First-principles data

Calculations on Sr2ZrIrO6 (space group Fm-3m) with HSE06 yield a largest sphere-integrated Ir moment magnitude of 0.51 μB.
With HSE06, we obtain for monoclinic MnFeCl6 (space group No. 12) a largest sphere-integrated Fe moment magnitude of 4.04 μB, a largest sphere-integrated Mn moment magnitude of 3.74 μB and a largest sphere-integrated Cl moment magnitude of 0.12 μB.
With HSE06, we obtain for Ra2GdMoO6 (space group I4/mmm) a largest sphere-integrated Gd moment magnitude of 6.86 μB and a largest sphere-integrated Mo moment magnitude of 0.50 μB.
With HSE06, we obtain for rhombohedral TiSnSe2 (space group No. 166) a largest sphere-integrated Ti moment magnitude of 0.49 μB.
With HSE06, we obtain for tetragonal Ag2MnCl4 (space group No. 121) a largest sphere-integrated Mn moment magnitude of 4.36 μB.
With HSE06, we obtain for tetragonal CrRhSbO6 (space group No. 102) a largest sphere-integrated Cr moment magnitude of 2.39 μB and a largest sphere-integrated Rh moment magnitude of 0.51 μB.
With HSE06, we obtain for CoGaCrO4 (space group P4122) a largest sphere-integrated Co moment magnitude of 2.62 μB and a largest sphere-integrated Cr moment magnitude of 2.46 μB.
With HSE06, we obtain for orthorhombic ZnCoPu2O8 (space group No. 65) a largest sphere-integrated Co moment magnitude of 2.55 μB, a largest sphere-integrated Pu moment magnitude of 2.00 μB and a largest sphere-integrated O moment magnitude of 0.12 μB.
Calculations on FeTiF6 (space group C2) with HSE06 yield a largest sphere-integrated Fe moment magnitude of 3.50 μB.
With HSE06, we obtain for tetragonal CaAgF4 (space group No. 88) a largest sphere-integrated Ag moment magnitude of 0.61 μB.
Calculations on rhombohedral MgFeO3 (space group No. 148) with HSE06 yield a largest sphere-integrated Fe moment magnitude of 3.96 μB and a largest sphere-integrated O moment magnitude of 0.12 μB.
Calculations on Li2Ni3(P2O7)2 (space group P21/c) with HSE06 yield a largest sphere-integrated Ni moment magnitude of 1.75 μB.